First-principles data

compound & space group & method & result \\
\hline
C18H10Cl2N2O2 & P-1 & r2SCAN+rVV10 & mean Bader basin volume (C) 9.5 Å³; mean Bader basin volume (H) 5.2 Å³; mean Bader basin volume (O) 17.1 Å³; mean Bader basin volume (N) 13.2 Å³; mean Bader basin volume (Cl) 29.4 Å³ \\
Ba3SbP & Cmmm & r2SCAN+rVV10 & mean Bader basin volume (Ba) 33.0 Å³; mean Bader basin volume (Sb) 61.4 Å³; mean Bader basin volume (P) 46.4 Å³ \\
Au2PtIn & P4/mmm & r2SCAN & mean Bader basin volume (Au) 18.3 Å³; mean Bader basin volume (Pt) 19.0 Å³; mean Bader basin volume (In) 14.3 Å³ \\
RbCuH2F8 & C2/m & r2SCAN & mean Bader basin volume (Rb) 26.4 Å³; mean Bader basin volume (Cu) 5.8 Å³; mean Bader basin volume (H) 1.0 Å³; mean Bader basin volume (F) 15.4 Å³ \\